## TaNi2Pb (space group Fm-3m)
PBEsol results
bulk modulus B_0: 183 GPa